Computed values

AgAuGeO2 in C2/c by WC => mean electron effective mass 0.30 m_e
rhombohedral Sc2Ru3Co in R-3m, no. 166 by HSE06 hybrid DFT => volume 15.7 Å³/atom
triclinic Sn3Pb3SeSTe4 in P1, no. 1, superlattice, 2/2 stacking by r2SCAN meta-GGA (remark: doubtful: the gap is so narrow that the bands may be inverted) => mean electron effective mass 0.16 m_e
tetragonal ordered Sr0.5Ca0.5NbO3 in P4/mmm, no. 123, superlattice, 1/1 stacking by MACE-MPA-0 (machine-learned potential) => bulk modulus 181 GPa
Sc2AlGaN4 in Pm, 1 + 1 superlattice by MACE-MPA-0 (machine-learned potential) => bulk modulus 145 GPa
ZrNbC in P-3m1, 4 + 4 superlattice by PET-OMat-S (machine-learned potential) => formation energy -0.55 eV/atom
triclinic ordered In0.25Al0.5Ga0.25P0.5Sb0.5 in P1, no. 1 by EV93 (remark: doubtful) => mean electron effective mass 0.21 m_e
orthorhombic ordered Hf1.5Ti1.5Au in Pmma, no. 51, superlattice, 2/2 stacking by DFT-LDA => density of states within about 0.4 eV of the Fermi level 0.960 states/eV per atom
tetragonal YNbO4 in I4_1/a, no. 88 by DFT (PBEsol) => formation energy -3.30 eV/atom
Po3Bi2, atomically thin sheet, bilayer, parallel stacking, Po above subsurface Po by TM => ionization energy 4.66 eV
tetragonal ordered Hf0.5Ti0.5CoPdIn in P4mm, no. 99, superlattice, 1/1 stacking by PET-OMat-S (machine-learned potential) => volume 16.0 Å³/atom
monoclinic AgIn3SbAsSe2 in Pm, no. 6, superlattice, 2/2 stacking by SOGGA => calculated band gap 0.00 eV
orthorhombic ordered Ta0.5Nb0.5N in Pmma, no. 51, superlattice, 1/1 stacking by r2SCAN meta-GGA => formation energy -1.28 eV/atom
rhombohedral PtZnO2 in R-3m, no. 166 by MACE-MPA-0 (machine-learned potential) => formation energy -0.94 eV/atom
Al2Te3 in I41md by HSE06 hybrid DFT => calculated band gap 2.45 eV; vs measured: Al2Te3 (phase not stated): band gap 2.4 eV
trigonal Sc3Bi2Te in P-3m1, no. 164 by r2SCAN meta-GGA => density of states within about 0.4 eV of the Fermi level 0.467 states/eV per atom